DFT results

Crystal	Symmetry	System	expt.	Theory	Remark	Magnetization M [μB/atom]
Cu$_2$CrInO$_4$	#12	-	-	mBEEF	not the ground state	0.00
Sr$_2$MnZnO$_2$Se$_2$	#8	-	-	DFT (r2SCAN)	-	0.00
Ba$_3$CoN$_2$O	#123	-	-	DFT (r2SCAN)	-	0.42
SrRuTeO$_6$	#149	-0.8% [0001] uniaxial strain	-	hybrid DFT (HSE06)	-	0.22
VSTe	#156	at the lattice parameters of SnSTe	-	rVV10+SOC	-	0.43
Ca$_2$MnO$_3$	#71	at the lattice parameters of Ca$_2$CuO$_3$	-	DFT (LDA)	-	0.54
fluorite-type chromium dioxide	-	-	CrO2 (rutile, P42/mnm): saturation moment per atom 0.69 μB	hybrid DFT (HSE06)	-	0.67
Sc$_2$TiGeN	#123	at the lattice parameters of Sc$_2$TiSnN	-	BEEF-vdW	-	0.21
AlCoF6	R-3	-	-	hybrid DFT (HSE06)	-	0.50
YTiAu$_2$Ge$_2$	#156	-	-	DFT (r2SCAN)	-	0.20
alpha-Sr2VO4	I4/mmm	+3% biaxial strain in the (001) plane, other dimensions held	-	r2SCAN+rVV10	-	0.14
CaCuF$_6$	#148	-1.6% biaxial strain parallel to (0001)	-	WC	-	0.12
MnNi$_7$	#225	-0.75% biaxial strain parallel to (001)	-	DFT (LDA)	-	0.92
Co4Ni	Immm	-	-	DFT (LDA)	-	1.39
B2 CoFe	Pm-3m	+1.2% biaxial strain in the (110) plane	unstrained CoFe (Pm-3m): saturation moment per atom 2.5 μB (0 K)	r2SCAN-L	-	2.30
LaFe2Ga2	I4/mmm	-	-	DFT-PBEsol	-	0.67